r2SCAN gives Ni2RhZn2 (space group C2/m) an average net Bader charge per Ni atom of -0.07 e, an average net Bader charge per Rh atom of -0.52 e and an average net Bader charge per Zn atom of 0.33 e.

r2SCAN predicts that Mo3NiB3 (space group Cmcm) has an average net Bader charge per Mo atom of 0.82 e, an average net Bader charge per Ni atom of -0.28 e and an average net Bader charge per B atom of -0.72 e.

r2SCAN+rVV10 gives C8H2O4Cl4 (space group P21/c) an average net Bader charge per C atom of 0.53 e, an average net Bader charge per H atom of 0.66 e, an average net Bader charge per O atom of -1.22 e and an average net Bader charge per Cl atom of -0.17 e.

r2SCAN gives K4Na2Pd(HIO6)2·8H2O (space group P-1) an average net Bader charge per K atom of 0.89 e, an average net Bader charge per Na atom of 0.90 e, an average net Bader charge per Pd atom of 0.89 e, an average net Bader charge per H atom of 0.62 e, an average net Bader charge per I atom of 3.56 e and an average net Bader charge per O atom of -1.23 e.

r2SCAN predicts that LaY2Ga (space group P4/mmm) has an average net Bader charge per La atom of -0.18 e, an average net Bader charge per Y atom of 0.99 e and an average net Bader charge per Ga atom of -1.80 e.

r2SCAN predicts that BaSrIn2 (space group Pmm2) has an average net Bader charge per Ba atom of 1.07 e, an average net Bader charge per Sr atom of 1.28 e and an average net Bader charge per In atom of -1.17 e.

r2SCAN+rVV10 predicts that CuMnInSe3 (space group Cm) has an average net Bader charge per Cu atom of 0.42 e, an average net Bader charge per Mn atom of 1.10 e, an average net Bader charge per In atom of 1.11 e and an average net Bader charge per Se atom of -0.88 e.

r2SCAN+rVV10 predicts that NiTiTe2 (space group Pmna) has an average net Bader charge per Ni atom of -0.32 e, an average net Bader charge per Ti atom of 1.42 e and an average net Bader charge per Te atom of -0.55 e.

r2SCAN+rVV10 gives SrCdSn2Cl8 (space group P-1) an average net Bader charge per Sr atom of 1.65 e, an average net Bader charge per Cd atom of 1.25 e, an average net Bader charge per Sn atom of 1.36 e and an average net Bader charge per Cl atom of -0.70 e.

r2SCAN+U+rVV10 gives Mn3Ga2Cl8 (space group C2/m) an average net Bader charge per Mn atom of 1.46 e, an average net Bader charge per Ga atom of 0.77 e and an average net Bader charge per Cl atom of -0.74 e.

r2SCAN gives SrPt3Ge (space group P4/nmm) an average net Bader charge per Sr atom of 1.44 e, an average net Bader charge per Pt atom of -0.63 e and an average net Bader charge per Ge atom of 0.44 e.

r2SCAN predicts that Y5Ir2Sb (space group I4/mcm) has an average net Bader charge per Y atom of 1.46 e, an average net Bader charge per Ir atom of -2.61 e and an average net Bader charge per Sb atom of -2.11 e.

r2SCAN+rVV10 gives Ba8P4OF2 (space group I4/mmm) an average net Bader charge per Ba atom of 1.38 e, an average net Bader charge per P atom of -1.95 e, an average net Bader charge per O atom of -1.47 e and an average net Bader charge per F atom of -0.88 e.

r2SCAN+rVV10 predicts that LiHgO (space group C2/m) has an average net Bader charge per Li atom of 0.89 e, an average net Bader charge per Hg atom of 0.42 e and an average net Bader charge per O atom of -1.30 e.

r2SCAN+rVV10 gives RbSnICl2 (space group P21/m) an average net Bader charge per Rb atom of 0.86 e, an average net Bader charge per Sn atom of 1.12 e, an average net Bader charge per I atom of -0.60 e and an average net Bader charge per Cl atom of -0.69 e.

r2SCAN gives BiGa2OF7 (space group Imm2) an average net Bader charge per Bi atom of 2.26 e, an average net Bader charge per Ga atom of 2.16 e, an average net Bader charge per O atom of -1.27 e and an average net Bader charge per F atom of -0.76 e.

r2SCAN+U predicts that MnZr4(PO4)6 (space group R-3) has an average net Bader charge per Mn atom of 1.63 e, an average net Bader charge per Zr atom of 2.82 e, an average net Bader charge per P atom of 3.91 e and an average net Bader charge per O atom of -1.52 e.

r2SCAN predicts that TaSn (space group P213) has an average net Bader charge per Ta atom of 0.64 e and an average net Bader charge per Sn atom of -0.64 e.

r2SCAN predicts that FeGeOTe (space group P212121) has an average net Bader charge per Fe atom of 1.11 e, an average net Bader charge per Ge atom of 0.81 e, an average net Bader charge per O atom of -1.28 e and an average net Bader charge per Te atom of -0.64 e.

r2SCAN predicts that Pd6Au5Ge (space group Immm) has an average net Bader charge per Pd atom of 0.00 e, an average net Bader charge per Au atom of -0.13 e and an average net Bader charge per Ge atom of 0.61 e.

r2SCAN+rVV10 predicts that Tl2MgSnS4 (space group I-42m) has an average net Bader charge per Tl atom of 0.62 e, an average net Bader charge per Mg atom of 1.67 e, an average net Bader charge per Sn atom of 1.56 e and an average net Bader charge per S atom of -1.12 e.

r2SCAN gives Zr2GaN (space group P63/mmc) an average net Bader charge per Zr atom of 1.55 e, an average net Bader charge per Ga atom of -1.14 e and an average net Bader charge per N atom of -1.97 e.

r2SCAN gives Nb2Ni12P7 (space group P-6) an average net Bader charge per Nb atom of 1.36 e, an average net Bader charge per Ni atom of 0.14 e and an average net Bader charge per P atom of -0.63 e.

r2SCAN+rVV10 gives Sr2GeP2 (space group P21/c) an average net Bader charge per Sr atom of 1.43 e, an average net Bader charge per Ge atom of 0.02 e and an average net Bader charge per P atom of -1.43 e.